clean (010) face of orthorhombic NiSi (Pnma, shortest axis b), F atom (bonded to C; one of 6 alike) of intact adsorbed hexafluoroacetylacetone (enol), adsorbate coverage of 0.89 per nm² by PBEsol ΔSCF on r2SCAN+rVV10 geometries (remark: its lab check passed, but had no case like this; the thin slab distorts; the surface is metastable, as it has a lower form) => Fermi-referenced F 1s XPS binding energy calibrated to a single measured peak 687.74 eV
SiO2(101) surface (α-cristobalite) bearing 4.9 OH/nm² as single silanols, reaction O-Hf(NEt2)3* + NH3 → O-Hf(NH2)(NEt2)2* + HNEt2 (co-reactant's ligand exchange; following O-H* + Hf(NEt2)4 → O-Hf(NEt2)3* + HNEt2; the grafted Hf is bonded to one O and one OH of the surface), periodic surface cell, 1.63 nm² by ωB97M-V//r2SCAN+rVV10 (remark: r2SCAN+rVV10 missed its lab check on barriers; a higher saddle may lie on the way; a lower path may exist) => activation energy from the adsorbed state 1.21 eV, E_TS relative to separated reactants 0.55 eV, E_a,rev (from adsorbed products) 0.66 eV